r2SCAN with half a core hole run on amorphous InZnO_x (In/Zn = 1/3), O atom (neighbours Zn at 1.93 Å (which has 4 O), Zn at 1.94 Å (4 O), Zn at 1.97 Å (4 O), Zn at 1.97 Å (4 O); 2.82 Å from the defect) at an O vacancy (charge 0; the missing O was bonded to 1 In and 3 Zn; nearest metals Zn at 1.7 Å, In at 1.9 Å, Zn at 2.1 Å, Zn at 2.4 Å and Zn at 3.2 Å), 1 eV broadening, energy scale calibrated to ZnO's measured peak (remark: not checked against measurements; a learned potential made the glass; it may ionize in a larger cell) finished: O K-edge σ_abs at peak 1 of 3 = 1.13 Mb, oxygen K-edge photoabsorption cross section at peak 2 of 3 = 1.17 Mb, O K-edge absorption cross section at the 3rd of 3 peaks = 0.62 Mb
LAK with a full core hole on r2SCAN geometries run on amorphous In-Ga-Zn-O (In:Ga:Zn = 2:1:2), O atom (neighbours Ga at 1.80 Å (which has 4 O), In at 2.11 Å (5 O), In at 2.17 Å (5 O); 1.6 Å from the defect) at an O vacancy (charge +2; the missing O was bonded to 2 In, 1 Ga and 1 Zn; nearest metals Zn at 2.0 Å, Ga at 2.4 Å, In at 2.4 Å, In at 2.4 Å and Zn at 3.2 Å), 1 eV broadening, energy scale calibrated to ZnO's measured peak (remark: not checked against measurements; a learned potential made the glass; includes a lasting rearrangement of the glass) finished: O K-edge σ_abs at peak 1 of 4 = 1.07 Mb, oxygen K-edge photoabsorption cross section at peak 2 of 4 = 0.83 Mb, O K-edge absorption cross section at the 3rd of 4 peaks = 0.47 Mb, σ_peak (O K-edge, peak 4 of 4) = 0.55 Mb
r2SCAN with half a core hole run on amorphous InGaZnO4, O atom (neighbours Ga at 1.85 Å (which has 4 O), Ga at 1.86 Å (4 O), In at 2.13 Å (4 O); 2.95 Å from the defect) at an O vacancy (charge 0; the missing O was bonded to 3 In and 1 Ga; nearest metals In at 1.5 Å, In at 2.1 Å, Ga at 2.5 Å, In at 2.8 Å and Ga at 3.5 Å), 1 eV broadening, energy scale calibrated to ZnO's measured peak (remark: not checked against measurements; a learned potential made the glass) finished: O K-edge σ_abs at peak 1 of 4 = 1.06 Mb, oxygen K-edge photoabsorption cross section at peak 2 of 4 = 1.15 Mb, O K-edge absorption cross section at the 3rd of 4 peaks = 0.73 Mb, σ_peak (O K-edge, peak 4 of 4) = 0.49 Mb
r2SCAN with half a core hole run on amorphous In-Ga-Zn-O (In:Ga:Zn = 4:1:1), mean spectrum of 8 random O atoms, defect-free, quenched sample 3, 1 eV broadening, energy scale calibrated to ZnO's measured peak (remark: not checked against measurements; a learned potential made the glass) finished: O K-edge σ_abs at peak 1 of 2 = 1.02 Mb, oxygen K-edge photoabsorption cross section at peak 2 of 2 = 0.89 Mb
LAK with a full core hole on r2SCAN geometries run on amorphous InZnO_x (In/Zn = 1/1), O atom (neighbours Zn at 1.96 Å (which has 4 O), In at 2.03 Å (5 O), In at 2.13 Å (5 O); 2.53 Å from the defect) at an O vacancy (charge +2; the missing O was bonded to 4 In; nearest metals In at 2.1 Å, In at 2.3 Å, In at 2.6 Å, In at 2.7 Å and Zn at 3.0 Å), 1 eV broadening, energy scale calibrated to ZnO's measured peak (remark: not checked against measurements; a learned potential made the glass; includes a lasting rearrangement of the glass) finished: O K-edge σ_abs at peak 1 of 2 = 0.81 Mb, oxygen K-edge photoabsorption cross section at peak 2 of 2 = 0.54 Mb
r2SCAN with half a core hole run on amorphous In-Ga-Zn-O (In:Ga:Zn = 1:2:1), O atom (neighbours Ga at 1.92 Å (which has 4 O), Zn at 1.99 Å (4 O), Ga at 2.06 Å (3 O), In at 2.39 Å (6 O); 3.6 Å from the defect) at an O vacancy (charge 0; the missing O was bonded to 3 Ga; nearest metals Ga at 1.6 Å, Ga at 1.8 Å, Ga at 2.4 Å, Zn at 2.7 Å and Ga at 3.5 Å), 1 eV broadening, energy scale calibrated to ZnO's measured peak (remark: not checked against measurements; a learned potential made the glass) finished: O K-edge σ_abs at peak 1 of 2 = 1.41 Mb, oxygen K-edge photoabsorption cross section at peak 2 of 2 = 1.21 Mb
LAK with a full core hole on r2SCAN geometries run on amorphous In-Ga-Zn-O (In:Ga:Zn = 1:3:2), O atom (neighbours Ga at 1.85 Å (which has 4 O), Ga at 1.89 Å (4 O), Ga at 1.96 Å (5 O)), defect-free, quenched sample 4, 1 eV broadening, energy scale calibrated to ZnO's measured peak (remark: not checked against measurements; a learned potential made the glass) finished: O K-edge σ_abs at peak 1 of 2 = 1.13 Mb, oxygen K-edge photoabsorption cross section at peak 2 of 2 = 1.13 Mb
r2SCAN with a full core hole run on amorphous In-Ga-Zn oxide (In:Ga:Zn = 1:1:4), O atom (neighbours Ga at 1.87 Å (which has 5 O), Zn at 2.00 Å (4 O), Zn at 2.04 Å (5 O), In at 2.32 Å (6 O)), defect-free, quenched sample 1, 1 eV broadening, energy scale calibrated to ZnO's measured peak (remark: not checked against measurements; a learned potential made the glass) finished: O K-edge σ_abs at peak 1 of 4 = 0.82 Mb, oxygen K-edge photoabsorption cross section at peak 2 of 4 = 1.00 Mb, O K-edge absorption cross section at the 3rd of 4 peaks = 0.77 Mb, σ_peak (O K-edge, peak 4 of 4) = 0.49 Mb